formula & symmetry & case & functional & remark & result \\
\hline
Sc$_{2}$SbTe & #166 & (11$\bar{2}$0) surface, 6.2 Å film & HISS & doubtful: it includes the strain energy of another functional's geometry & E$_{surf}$ 0.9 J/m^2 \\
Rh2CoAl3 & P4/mmm & - & r²SCAN & - & V/N 13 Å3/atom \\